DFT results

Compound, Case, Functional, Remark, Depth of the projectile at t = 0.7 fs [Å], Depth of the projectile at t = 4.1 fs [Å], Depth of the projectile at t = 7.5 fs [Å], Depth of the projectile at t = 11 fs [Å], Depth of the projectile at t = 14.7 fs [Å], Depth of the projectile at t = 17.4 fs [Å]
Si(100)-(2×1) with Br-saturated dimers (1 Br on each dimer Si), "one impact of a neutral 75 eV Ar atom, incident along the surface normal, aim point 0.1 Å from the topmost Si, trajectory 0.77 Å from Br (2.1 Å above the top) and 0.10 Å from a top Si, T = 0 K, depth measured down from the topmost host atom (negative above)", r2SCAN molecular dynamics, "one trajectory, not a mean", -5.87, -5.22, -4.57, -3.92, -3.28, -2.93